DFT-HSE06 predicts that a (10-10) slab of AsIn<sub>3</sub>P<sub>2</sub> in P6<sub>3</sub>mc (3.6 Å thin film) has an ionisation energy of 5.6 eV.
PET-MAD-S 1.6 (machine-learned potential) gives a (110) slab of Cl<sub>2</sub>IRbSn in P2<sub>1</sub>/m (9.2 Å thin film) a surface formation energy of 0.1 J/m2.
DFT-PBEsol gives an antimony substitutional on phosphorus in AlGa<sub>2</sub>N<sub>2</sub>P in P6<sub>3</sub>mc (1/6 substitution) a substitution energy E<sub>sub</sub> of 2.5 eV.
DFT-HSE06 predicts that a (10-10) film of Ag<sub>6</sub>Ba<sub>2</sub>La (film thickness ca. 7 Å, Miller–Bravais indices {11-20} in the hexagonal parent, Cd substitution at the outermost Ag positions) (remark: doubtful) has a density of electronic states g(E) within roughly 0.2 eV on either side of the Fermi level of 0.751 states/eV per atom.
DFT-PBEsol gives a (100) slab of In<sub>5</sub>La<sub>6</sub>Zn in Cmmm (8.2 Å thin film) a surface formation energy of 0.9 J/m2.
vdW-DF2 gives a (0001) slab of Co<sub>2</sub>NbNi in R-3m (18.5 Å thin film) a WF of 5.2 eV.
DFT (LDA) gives a (100) slab of CdSn<sub>4</sub>Te<sub>5</sub> in I4 (9.8 Å thin film) (remark: doubtful: the gap is so narrow that the bands may be crossed or inverted) a calculated minimum direct energy gap of 0.630 eV.
PBEsol+DMFT gives a sheet of β-Cl<sub>3</sub>Tc (1 ML) a largest persistent d-electron local moment in the paramagnet of 0.740 μB, a maximum instantaneous local moment of a d shell of 1.666 μB and a quasiparticle mass renormalisation of 1.794.
SCAN+rVV10 gives a lead substitutional on thallium (site 1 of 2) in KNaO<sub>2</sub>Tl<sub>2</sub> in Cm (1/12 substitution) a calculated widest gap in the density of states around E<sub>F</sub> of 1.127 eV and a calculated ε(lowest unoccupied) − ε(highest occupied) of 0.000 eV.
DFT-r2SCAN gives O<sub>12</sub>SeW<sub>3</sub> in R-3 (remark: doubtful) a hole effective mass (harmonic mean over directions) of 3.583 m_0.
DFT-r2SCAN gives Sn substituting for Nb in monoclinic AlNbO4 in C2/m (25% Sn) a net magnetic moment of the simulation cell (spin only) of 1 μB and a largest atomic spin magnetic moment of 0.679 μB.
DFT-PBEsol predicts that a (10-10) slab of Ga<sub>2</sub>MnNi<sub>3</sub> in P-3m1 (3.5 Å thin film) has a surface formation energy of 2.0 J/m2.